[r²SCAN+rVV10] Ca2CeBr6 (C2/m): depth of the opposite-spin VBM below the overall VBM = 4.33 eV, opposite-spin conduction band edge above the CBM = 0.26 eV
[DFT-r2SCAN] K2RhCl2F4 (I4/mmm): depth of the opposite-spin VBM below the overall VBM = 0.23 eV, opposite-spin conduction band edge above the CBM = 1.44 eV
[r²SCAN+U] YMg30CoO32 (P4/mmm): depth of the opposite-spin VBM below the overall VBM = 0.83 eV, opposite-spin conduction band edge above the CBM = 0.02 eV
[DFT-r2SCAN] Li4Ag3CaF12 (Im-3): depth of the opposite-spin VBM below the overall VBM = 0.53 eV, opposite-spin conduction band edge above the CBM = 3.54 eV
[r²SCAN+U] CrMoO4 (Cmmm): depth of the opposite-spin VBM below the overall VBM = 1.27 eV, opposite-spin conduction band edge above the CBM = 1.23 eV
[r²SCAN+U] KVHBP2O9 (P-1): depth of the opposite-spin VBM below the overall VBM = 1.79 eV, opposite-spin conduction band edge above the CBM = 1.31 eV
[r²SCAN+rVV10] C28H26CuN4O10 (P-1): depth of the opposite-spin VBM below the overall VBM = 0.13 eV, opposite-spin conduction band edge above the CBM = 0.47 eV
[r²SCAN+rVV10] Cr2Se2BrCl (Pmm2): depth of the opposite-spin VBM below the overall VBM = 0.04 eV, opposite-spin conduction band edge above the CBM = 1.42 eV
[r²SCAN+U] Zr9VO20 (P1): depth of the opposite-spin VBM below the overall VBM = 0.86 eV, opposite-spin conduction band edge above the CBM = 0.82 eV
[r²SCAN+U] Mg2CrO4 (C2/c): depth of the opposite-spin VBM below the overall VBM = 0.91 eV, opposite-spin conduction band edge above the CBM = 1.62 eV
[r²SCAN+U+rVV10] KAgCoBr4 (I-4): depth of the opposite-spin VBM below the overall VBM = 0.03 eV, opposite-spin conduction band edge above the CBM = 0.80 eV
[r²SCAN+rVV10] PtRu2(NH3)10Cl10 (C2/m): depth of the opposite-spin VBM below the overall VBM = 0.40 eV, opposite-spin conduction band edge above the CBM = 0.00 eV
[r²SCAN+U] CaZnCoF6 (P-31c): depth of the opposite-spin VBM below the overall VBM = 0.82 eV, opposite-spin conduction band edge above the CBM = 0.30 eV
[r²SCAN+U] CoMn2Ti3(PO4)6 (P1): depth of the opposite-spin VBM below the overall VBM = 0.66 eV, opposite-spin conduction band edge above the CBM = 0.00 eV
[r²SCAN+rVV10] C32H22CuN8O4S4 (P1): depth of the opposite-spin VBM below the overall VBM = 0.23 eV, opposite-spin conduction band edge above the CBM = 0.10 eV
[DFT-r2SCAN] SrYbAl3O7 (Cmm2): depth of the opposite-spin VBM below the overall VBM = 0.13 eV, opposite-spin conduction band edge above the CBM = 3.77 eV